DFT results

The (11-20) surface of NbCu2 (P6/mmm) (4.2 Å film) was studied in HSE12s+SOC, where its theoretical bandgap equals 0.00 eV. Within DFT (PBEsol), actinium oxychloride (P4/nmm) is found to have a theoretical bandgap of 4.18 eV. Within hybrid DFT (HSE06), the (010) surface of Au3In4Sb2 (Immm) (7.0 Å film) is found to have a theoretical bandgap of 0.00 eV. Ni3Si (Pm-3m) was studied in DFT (r2SCAN), where its theoretical bandgap equals 0.00 eV. In the lab, Ni3Si (Pm-3m) shows a band gap of 0 eV (metallic, no gap). Within hybrid DFT (HSE06), the (100) surface of gadolinium nickelate (Pnma) (8.2 Å thin film) (remark: doubtful: the result may owe much to the strain of another method's geometry) is found to have a theoretical bandgap of 0.55 eV. The (010) surface of Ga1 In1 Sb2 (Pmc21) (7.7 Å thin film) was studied in hybrid DFT (HSE06), where its theoretical bandgap equals 1.03 eV. When bulk Ga0.5In0.5Sb (alloy, F-43m) is measured, the band gap is 0.43 eV. A sheet of LaFI2 (P63/mmc) (1 layer) was studied in TPSS, where its theoretical bandgap equals 2.81 eV. Cu2 Fe4 Hf1 Zr3 (P1) was studied in hybrid DFT (HSE06), where its theoretical bandgap equals 0.00 eV.